First-principles data

When a Ga atom (bonded to 4 O; 2.59 Å from the defect) at an O vacancy (charge 0; the missing O was bonded to 2 In and 1 Ga; nearest metals In at 2.0 Å, In at 2.4 Å, Ga at 2.6 Å, Zn at 3.1 Å and In at 3.8 Å) in amorphous phase of In-Ga-Zn-O with 1:1:2 cation stoichiometry is calculated with DFT-r2SCAN (remark: not checked against measurements; a learned potential made the glass; with the core hole its sign may differ), the initial-state Ga 1s core-level shift (CLS) from the mean Ga binding energy in the defect-free film is 0.65 eV and the initial-state chemical shift of the Ga 1s XPS binding energy from the same atom's defect-free value is 0.49 eV. We ran DFT-r2SCAN on a Ga atom (bonded to 4 O; 3.25 Å from the defect) at an O vacancy (charge +2; the missing O was bonded to 1 In, 1 Ga and 2 Zn; nearest metals Zn at 1.8 Å, Zn at 1.8 Å, Ga at 2.7 Å, In at 3.0 Å and Zn at 3.0 Å) in InGaZnO4 quenched into the amorphous state at 3 K ps⁻¹ (remark: not checked against measurements; a learned potential made the glass; includes a lasting rearrangement of the glass; without the cell's charged background, about 0.2 eV higher per unit of positive charge; with the core hole its sign may differ) and found that its initial-state Ga 1s core-level shift (CLS) from the mean Ga binding energy in the defect-free film is -0.05 eV and its initial-state chemical shift of the Ga 1s XPS binding energy from the same atom's defect-free value is 0.14 eV. We ran DFT-r2SCAN on a Ga atom (bonded to 4 O; 3.84 Å from the defect) at an O vacancy holding one H (charge -1; as H on metal; the missing O was bonded to 3 Ga; nearest metals Ga at 1.1 Å, Ga at 1.6 Å, Ga at 2.5 Å, Ga at 3.1 Å and Ga at 3.4 Å) in amorphous Ga2O3 (remark: not checked against measurements; a learned potential made the glass; metals trap two of the electrons, and in HSE06 such forms are almost never as stable as charge +1; without the cell's charged background, about 0.2 eV higher per unit of positive charge; with the core hole its sign may differ) and found that its initial-state Ga 1s core-level shift (CLS) from the mean Ga binding energy in the defect-free film is 0.15 eV and its initial-state chemical shift of the Ga 1s XPS binding energy from the same atom's defect-free value is 0.05 eV. We ran DFT-r2SCAN on a Ga atom (neighbours O at 1.80, 1.84, 1.86 and 1.89 Å; nearest metal Ga at 2.84 Å) in amorphous phase of In-Ga-Zn-O with 1:3:2 cation stoichiometry (quenched structure 3, no defects) (remark: not checked against measurements; a learned potential made the glass) and found that its initial-state Ga 1s core-level shift (CLS) from the mean Ga binding energy in the defect-free film is 0.11 eV.